Calculated properties

GGA-PBEsol run on (001)-oriented rutile-type ZrO2 surface [P42/mnm, tetragonal], 9.7 Å thick film finished: conduction band minimum below the vacuum level = 2.21 eV [measured: ZrO2 (phase not stated): electron affinity = 2.5 eV]
DFT-LDA run on (0001)-oriented rhombohedral YOF surface [R-3m, rhombohedral], 6.3 Å thick film finished: conduction band minimum below the vacuum level = 2.01 eV
DFT-LDA run on CaZrO3 [P3m1], (11-20) surface, 7.1 Å film finished: conduction band minimum below the vacuum level = 1.31 eV
r²SCAN run on (010)-oriented Lu2Se3 surface [Immm, orthorhombic], 11.0 Å thick film finished: conduction band minimum below the vacuum level = 3.91 eV
GGA-PBEsol run on (100)-oriented TlSe-type InTlS2 surface, 15.5 Å thick film finished: conduction band minimum below the vacuum level = 4.82 eV
GGA-PBEsol run on SrF2, (110) film, thickness of about 8 Å, with substitution of the outermost Sr by Pb finished: conduction band minimum below the vacuum level = 1.78 eV
GGA-PBE run on (100)-oriented SnHfSr2O6 surface [I4/m, tetragonal], 5.8 Å thick film finished: conduction band minimum below the vacuum level = 2.51 eV
DFT-LDA run on (11-20)-oriented AlGa2P3 surface [P3m1, trigonal], 5.8 Å thick film finished: conduction band minimum below the vacuum level = 5.18 eV
TPSS run on MgI2, sheet finished: conduction band minimum below the vacuum level = 2.63 eV
HSE06@PBE run on WSeTe [P-3m1], sheet, 3 layers (remark: doubtful) finished: conduction band minimum below the vacuum level = 3.14 eV
r2SCAN+D3(BJ) run on (11-20)-oriented Ga3ScC3 surface [P-6m2, hexagonal], 8.6 Å thick film finished: conduction band minimum below the vacuum level = 3.45 eV
RPBE run on YSc2InN4 [I-4m2], (100) surface, 6.9 Å film finished: conduction band minimum below the vacuum level = 2.33 eV
GGA-PBE run on (010)-oriented BiLaBa surface [Imm2, orthorhombic], 5.2 Å thick film finished: conduction band minimum below the vacuum level = 2.38 eV
GGA-PBEsol run on (100)-oriented ZnMnF2Cl2 surface [Cmmm, orthorhombic], 10.2 Å thick film finished: conduction band minimum below the vacuum level = 5.18 eV
optB86b-vdW run on Cd2I3Cl [R-3m, rhombohedral], sheet, 3L finished: conduction band minimum below the vacuum level = 4.47 eV
rev-vdW-DF2 run on MoWTe4, sheet finished: conduction band minimum below the vacuum level = 3.82 eV